formula & case & method & remark & result \\
\hline
non-crystalline Si₃N₄ with 4.3 surface NH₂ and 4.3 surface NH per square nanometer & reaction N-H* + Hf(NMe2)4 → N-Hf(NMe2)3* + HNMe2 (Hf(NMe2)4 = tetrakis(dimethylamido)hafnium) at a full inhibitor layer of dichlorodimethylsilane (bound by SiMe2Cl2 + H* → SiC2H6Cl* + HCl; 2.6 per nm²), 1.16 nm² slab cell, gas phase at 10 Pa & transition-state theory on ωB97M-V//r2SCAN+rVV10 & not checked against measurements; its edge-sharing tetrahedra may be unusually reactive; one patch of a glass that a learned potential made; the slab has a lower form; with estimated vibrations & log10 of the site-normalized net reaction rate in s⁻¹ at 150 °C, with competing channels neglected -16.4; log10 of the site-normalized net reaction rate in s⁻¹ at 250 °C, with competing channels neglected -14.5; log10 of the site-normalized net reaction rate in s⁻¹ at 350 °C, with competing channels neglected -13.3 \\
reaction Al(Me-amd)Cl* → Al(Me-amd)* + Cl* on Al-terminated θ-CuAl2(001) & Me-amd: N,N'-dimethylacetamidinate & rev-vdW-DF2 & this method puts whole depositions too far uphill & Δ_rE for separately adsorbed species 0.44 eV \\